With HSE06 on r2SCAN geometries, we obtain for an O atom (bonded to 1 Ga and 3 Zn; 3.45 Å from the defect) at interstitial H (charge -1; as H on metal; nearest metals Zn at 1.7 Å, Zn at 1.9 Å, Ga at 2.4 Å, Ga at 3.2 Å and Zn at 3.3 Å) in a-GaZnO (Ga:Zn = 1:1) (remark: such values missed their lab check; a learned potential made the glass; usually not the lowest form at this charge) a ¹⁷O quadrupolar coupling constant C_Q of -3.01 MHz. Calculations on an O atom (bonded to 2 In and 2 Ga; 3.13 Å from the defect) at an O vacancy holding two H (charge 0; as two H on metals; the missing O was bonded to 1 In, 1 Ga and 1 Zn; nearest metals Ga at 2.0 Å, Zn at 2.2 Å, In at 2.2 Å, Ga at 3.0 Å and Zn at 3.7 Å) in low-density a-InGaZnO4 (ρ = 4.75 g/cm³) with HSE06 on r2SCAN geometries (remark: such values missed their lab check; a learned potential made the glass) yield a ¹⁷O quadrupolar coupling constant C_Q of 4.01 MHz. With DFT-r2SCAN, we obtain for an O atom (of a hydroxyl; neighbours Zn at 2.04 Å (which has 4 O), In at 2.19 Å (6 O), In at 2.33 Å (5 O); H at 0.986 Å; 0.99 Å from the defect) at interstitial H (charge -1; as a hydroxyl; nearest metals Zn at 2.5 Å, In at 2.7 Å, Ga at 2.8 Å, In at 2.8 Å and In at 3.0 Å) in amorphous In-Ga-Zn oxide (In:Ga:Zn = 1:3:2) (remark: such values missed their lab check; a learned potential made the glass; metals trap two of the electrons, and in HSE06 such forms are almost never as stable as charge +1; includes a lasting rearrangement of the glass) a ¹⁷O quadrupolar coupling constant C_Q of -5.45 MHz and an electric-field-gradient (EFG) asymmetry η of 0.15. Calculations on an O atom (bonded to 1 In, 1 Ga and 2 Zn at 1.85 to 2.33 Å) in a-In–Ga–Zn–O with cation ratio In:Ga:Zn = 5:1:6 (no defects, quench #3) with LAK on r2SCAN geometries (remark: such values missed their lab check; a learned potential made the glass) yield a ¹⁷O quadrupolar coupling constant C_Q of -2.09 MHz.